First-principles data

PBEsol on HSE06 geometries predicts that Cr on Ga's site in wurtzite GaN (P63mc) (charge -1, spin 2, about C3v symmetry, nucleus: Cr with 4 N at 2.02 to 2.10 Å, part of the defect and with the most spin) (remark: not checked against measurements) has a ⁵³Cr quadrupole coupling constant of -39.2 MHz.

HSE06 predicts that a chromium-for-gallium substitution (Cr$_{\mathrm{Ga}}$) in 3C-gallium(III) phosphide (charge -2, spin 5/2, about Td symmetry, nucleus: Cr with 4 P at 2.40 Å, part of the defect and with the most spin) (remark: not checked against measurements) has a ⁵³Cr quadrupole coupling constant of 0.00 MHz.

PBEsol on HSE06 geometries predicts that a chromium-for-hafnium substitution (Cr$_{\mathrm{Hf}}$) in ordered Hf$_{0.5}$Zr$_{0.5}$O$_2$ (Pc) (polar orthorhombic phase, Hf and Zr in alternate (001) planes, charge -2, spin 2, about C1 symmetry, nucleus: Cr with 5 O at 2.05 to 2.28 Å, part of the defect and with the most spin) (remark: not checked against measurements) has a ⁵³Cr quadrupole coupling constant of 18.4 MHz.

PBEsol on HSE06 geometries gives the chromium-zinc pair (Cr$_{\mathrm{i}}$–Zn$_{\mathrm{Si}}$) in c-elemental silicon (charge -1, spin 5/2, about C3v symmetry, nucleus: Cr with 1 Zn at 2.48 Å and 9 Si at 2.51 to 2.78 Å, part of the defect and with the most spin) (remark: not checked against measurements) a ⁵³Cr quadrupole coupling constant of 4.39 MHz.

DD-PBE0 on HSE06 geometries gives a chromium-for-boron substitution (Cr$_{\mathrm{B}}$) in c-boron nitride (charge +1, spin 1, about Td symmetry, nucleus: Cr with 4 N at 1.77 Å, part of the defect and with the most spin) (remark: not checked against measurements) a ⁵³Cr quadrupole coupling constant of 0.00 MHz.